DFT results

LDA gives a sheet of niobium(IV) sulfide (bilayer, parallel stacking, S over Nb) an electron work function of 5.63 eV.
LDA gives a sheet of carbon (parallel bilayer, C-on-C stacking) (remark: doubtful) an electron work function of 4.45 eV.
PBE gives a sheet of TaS2 (two layers, turned 180°, S over S) an electron work function of 5.92 eV.